compound	symmetry	system	theory	remark	result
BaFe2Se4	I4/m	(101) surface, 12.9 Å film	PBEsol	not the ground state; doubtful	surface energy γ 0.8 J m⁻²
Hf2ZrNi4Ge2Si2	Imm2	-	r2SCAN	-	enthalpy of formation -0.8 eV/atom